orthorhombic Ge4HfTi6Zr [Amm2, no. 38] | MS-PBEl | density of states within about 0.4 eV of the Fermi level 0.943 states/eV per atom | energy of mixing from ZrTi3Ge2 and HfTi3Ge2 in the I4mm structure 0.290 meV/atom
orthorhombic Ge3Mn2PdSc3 [Amm2, no. 38], (010) face, 11.3 Å film | HSE03 (remark: not the ground state) | calculated band gap 0.00 eV
Ag2O3 [Fdd2], (110) surface, 16.2 Å film | DFT (r2SCAN) | ionization energy 6.37 eV
trigonal V2W7 [P-3m1, no. 164], (10-10) face, 7.6 Å film | DFT (r2SCAN) | mean distance to the nearest neighbour 2.552 Å | distance between the film's outermost nuclei 6.108 Å | shortest distance between two atoms 2.455 Å